Pb6SSe2Te3 (space group No. 12)
functional: DFT-PBE
remark: doubtful
hole effective mass mh* harmonically averaged over directions: 0.134 m_e

InGaAlN3 (space group No. 36), (010)-plane biaxial strain: +1.5%
functional: PW91
remark: doubtful
hole effective mass mh* harmonically averaged over directions: 0.507 m_e

TiSiO4 (space group No. 216)
functional: revPBE
remark: doubtful
hole effective mass mh* harmonically averaged over directions: 1.682 m_e

ordered W0.5Mo0.5O3 (space group No. 4)
functional: DFT-PBEsol
remark: doubtful
hole effective mass mh* harmonically averaged over directions: 1.688 m_e